First-principles data

We ran r²SCAN on Ni substituting for Si at the coincidence interface of C54 TiSi2(001) with Si-terminated 3C-SiC(111) (one solute atom per 0.59 nm², matched at 3:7 surface cells, rotated by 10.7°, SiC strained by 1.6% and 1%, with a the shortest axis and c the longest) (remark: not checked against measurements; an idealized interface, with no sites tried inside the SiC; includes a transfer of charge that parted faces wouldn't have) and found that its surface segregation energy from a substitutional site in bulk TiSi2 to the SiC fracture surface (negative if favorable) is -0.33 eV.